Q: What does DFT-PBEsol give for the band of the Si-H stretch of SiH bonded to three Si (5 modes per cell) at the reacting site before the step Si-H* + SiMe3(NMe2) → Si-SiMe3* + HNMe2 on Si(111), with one H on each top Si atom (1.2 nm² cell) (remark: not checked against measurements)?
A: The IR intensity per cell with the field normal to the surface is 58 km/mol.